Compound & System & Functional & Remark & FS energy referenced to the separated reactants, neutral dangling bond and gas-phase HCl [eV] \\
\hline
silicon dangling bond with two Si neighbors and one O neighbor, near the interface between Si(001) and HfO$_{2}$ & 0.4 Å into the Si from interface 1, the upper (001) face of Si against HfO2, total charge 0, reaction: Si• + HCl → Si-Cl + H & HISS & one path at one site in one model; the released atom ends up bonded, not free; an end point may not be fully relaxed; the path dips below its end; the products have a lower arrangement; not checked against measurements & 0.37 \\